First-principles data

Within ωB97X-D3(BJ), gaseous AlCl3(NHMe2)⁻ (doublet, anion of: trichloro(dimethylamine)aluminium) (remark: the ion is at best metastable) is found to have a zero-point energy EZP of 2.728 eV.
Within ωB97X-D3(BJ), gaseous PH2(OiPr)⁺ (doublet, cation of: isopropoxyphosphine) is found to have a zero-point energy EZP of 3.190 eV.
gaseous NF2Br⁻ (doublet, in loosely held pieces, anion of: bromodifluoroamine) was studied in ωB97X-D3(BJ), where its zero-point energy EZP equals 0.180 eV.
Within ωB97X-D3(BJ), gaseous InHMeCl⁻ (doublet, anion of: chlorohydrido(methyl)indium) is found to have a zero-point energy EZP of 1.112 eV, a lowest harmonic vibrational wavenumber of 44 cm^-1 and a maximum harmonic wavenumber ν̃_max of 3132 cm^-1.
Within ωB97X-D3(BJ), gaseous Cu(NEtMe) (name: (ethylmethylamido)copper) is found to have a zero-point energy EZP of 2.980 eV.
gaseous Al(MeCp)Me2 (name: dimethyl(methylcyclopentadienyl)aluminium) was studied in ωB97X-D3(BJ), where its zero-point energy EZP equals 5.007 eV.
Within ωB97X-D3(BJ), gaseous PhOMe (name: anisole) is found to have a zero-point energy EZP of 3.665 eV.
gaseous OPh⁻ (singlet, anion of: phenoxyl radical) was studied in ωB97X-D3(BJ), where its zero-point energy EZP equals 2.472 eV.
gaseous SiMe2(NMe2) (name: (dimethylamido)dimethylsilicon) was studied in ωB97X-D3(BJ), where its zero-point energy EZP equals 4.275 eV.
gaseous WCl5(SMe) (name: pentachloro(methanethiolato)tungsten) was studied in ωB97X-D3(BJ), where its zero-point energy EZP equals 1.275 eV.
Within ωB97X-D3(BJ), gaseous SCl⁺ (triplet, cation of: sulfur monochloride) is found to have a zero-point energy EZP of 0.045 eV and a harmonic frequency of 734 cm^-1.
Within ωB97X-D3(BJ), gaseous Mo(cod)(CO)4 (name: tetracarbonyl(1,5-cyclooctadiene)molybdenum) is found to have a zero-point energy EZP of 5.962 eV.
gaseous BH2(vinyl) (name: vinylborane) was studied in ωB97X-D3(BJ), where its zero-point energy EZP equals 1.718 eV, its lowest harmonic vibrational wavenumber equals 206 cm^-1 and its maximum harmonic wavenumber ν̃_max equals 3229 cm^-1.
gaseous ZnH(SH)⁺ (doublet, cation of: hydrido(sulfanyl)zinc) was studied in ωB97X-D3(BJ), where its zero-point energy EZP equals 0.391 eV.
gaseous YCl3(PH3) (name: trichloro(phosphine)yttrium) was studied in ωB97X-D3(BJ), where its zero-point energy EZP equals 0.823 eV, its lowest harmonic vibrational wavenumber equals 34 cm^-1 and its maximum harmonic wavenumber ν̃_max equals 2536 cm^-1.
Within ωB97X-D3(BJ), gaseous Ni(CO)2 (name: dicarbonylnickel) is found to have a zero-point energy EZP of 0.419 eV, a lowest harmonic vibrational wavenumber of 55 cm^-1 and a maximum harmonic wavenumber ν̃_max of 2206 cm^-1.
gaseous Zr(NEtMe)3 (name: tris(ethylmethylamido)zirconium) was studied in ωB97X-D3(BJ), where its zero-point energy EZP equals 9.012 eV.
Within ωB97X-D3(BJ), gaseous SnEt (name: ethyltin) is found to have a zero-point energy EZP of 1.726 eV, a lowest harmonic vibrational wavenumber of 176 cm^-1 and a maximum harmonic wavenumber ν̃_max of 3118 cm^-1.
gaseous ScEtCl2⁻ (doublet, rearranged, anion of: dichloro(ethyl)scandium) was studied in ωB97X-D3(BJ), where its zero-point energy EZP equals 1.745 eV.
gaseous SnClI3 (name: chlorotriiodotin) was studied in ωB97X-D3(BJ), where its zero-point energy EZP equals 0.090 eV, its lowest harmonic vibrational wavenumber equals 50 cm^-1 and its maximum harmonic wavenumber ν̃_max equals 395 cm^-1.
Within ωB97X-D3(BJ), gaseous SiCl3(NH3) (name: amminetrichlorosilicon) is found to have a zero-point energy EZP of 1.170 eV, a lowest harmonic vibrational wavenumber of 97 cm^-1 and a maximum harmonic wavenumber ν̃_max of 3643 cm^-1.
Within ωB97X-D3(BJ), gaseous ZnCl(NH2)⁺ (doublet, cation of: amidochlorozinc) is found to have a zero-point energy EZP of 0.686 eV, a lowest harmonic vibrational wavenumber of 100 cm^-1 and a maximum harmonic wavenumber ν̃_max of 3531 cm^-1.
gaseous IO2⁻ (singlet, anion of: iodine dioxide) was studied in ωB97X-D3(BJ), where its zero-point energy EZP equals 0.109 eV.
gaseous AsCl2 (name: arsenic dichloride) was studied in ωB97X-D3(BJ), where its zero-point energy EZP equals 0.064 eV.
Within ωB97X-D3(BJ), gaseous Nb(NtBu)(OH)3⁻ (doublet, anion of: (tert-butylimido)trihydroxoniobium) is found to have a zero-point energy EZP of 4.491 eV.
gaseous ReOCl2⁺ (triplet, cation of: dichlorooxorhenium) was studied in ωB97X-D3(BJ) (remark: a ground state's spin is unsure), where its zero-point energy EZP equals 0.157 eV.
gaseous SnPhCl3 (name: trichloro(phenyl)tin) was studied in ωB97X-D3(BJ), where its zero-point energy EZP equals 2.594 eV.
Within ωB97X-D3(BJ), gaseous SbH2Et⁺ (doublet, cation of: ethyldihydridoantimony) is found to have a zero-point energy EZP of 2.156 eV.
Within ωB97X-D3(BJ), gaseous As(OMe)2⁺ (singlet, cation of: dimethoxoarsenic) is found to have a zero-point energy EZP of 2.323 eV.
gaseous FeOBr2⁻ (sextet, anion of: dibromooxoiron) was studied in ωB97X-D3(BJ), where its zero-point energy EZP equals 0.107 eV.
Within ωB97X-D3(BJ), gaseous HfCl3(OSiH3)⁻ (doublet, anion of: trichloro(siloxo)hafnium) is found to have a zero-point energy EZP of 0.871 eV.
Within ωB97X-D3(BJ), gaseous (CH2SiCl2)2⁺ (doublet, cation of: 1,1,3,3-tetrachloro-1,3-disilacyclobutane) is found to have a zero-point energy EZP of 1.652 eV.